Simulation summary

monoclinic hafnium oxide, neutral vacant hafnium site (VHf), O-rich limit, 24-atom supercell
functional: MACE-MPA-0 (machine-learned potential)
E_form: 4.80 eV

silver (Ag) [Fm-3m, No. 225]
functional: revPBE
electronic density of states near the Fermi level (within about 0.4 eV): 0.276 states/eV per atom
directionally averaged bare plasma frequency: 9.252 eV
directionally averaged resistivity–mean free path product: 8.324 10⁻¹⁶ Ω m²
lab value: plasma energy = 9 eV

GeSi3 [Pmn21, No. 31], (100) slab, film thickness: 5.9 Å, termination: H
functional: PBE
ionization potential (IP): 5.18 eV

WMoB4 [R3m], C substituting for B (site 3 of 4), 6.25% C
functional: revPBE
electronic density of states near the Fermi level (within about 0.4 eV): 0.290 states/eV per atom

Na4TlCl4Br [R-3m, No. 166]
functional: PBE
direction-averaged hole mass mh (harmonic mean): 4.332 m0

clinopyroxene MgGeO3 [C2/c], (001) surface, 10.3 Å film
functional: PBE+D3(BJ)
ionization potential (IP): 6.46 eV

Ga3As2Sb [Imm2, No. 44]
functional: PBEsol
volume: 24.5 Å3/atom

V2FePd [P4/mmm, No. 123]
functional: PBE
electronic density of states near the Fermi level (within about 0.4 eV): 1.150 states/eV per atom